First-principles data

Crystal & System & Method & Remark & Average Bader charge on the cations of cation plane 1, counting inwards from the surface (mean of the two sides) [e] & Average Bader charge on the cations of cation plane 2, counting inwards from the surface (mean of the two sides) [e] & Average Bader charge on the cations of cation plane 3, counting inwards from the surface (mean of the two sides) [e] & Average Bader charge on the cations of cation plane 4, counting inwards from the surface (mean of the two sides) [e] \\
\hline
free-standing ($\bar{1}$01) slab of monoclinic (P21/c) HfO$_{2}$ with 8 cation layers & 2 × (O → 2 F) per face per cell, cell area 35 Å² & r2SCAN+rVV10 & not checked against measurements & 2.70 & 2.66 & 2.65 & 2.65 \\
unsupported 8-cation-layer ZrO$_{2}$ (011) slab cleaved from the centrosymmetric orthorhombic Pbcn phase & indexed with a = 5.0 Å, b = 5.6 Å, c = 5.2 Å, no adsorbates & r2SCAN+rVV10 & not checked against measurements; the Pbcn crystal isn't quite a minimum; the film left that phase as it relaxed, and what it became depends on the search & 2.58 & 2.66 & 2.68 & 2.68 \\
unsupported (100) nanosheet comprising 8 cationic layers of t-Hf$_{0.5}$Zr$_{0.5}$O$_{2}$ (P42/nmc) & Miller indices referred to a 3.6 × 3.6 × 5.2 Å cell, alternating Hf and Zr planes, 1 O each replaced by 2 F per surface per 37 Å² cell & r2SCAN+rVV10 & not checked against measurements; it may have no barrier to the lower form; only metastable & 2.66 & 2.68 & 2.67 & 2.68 \\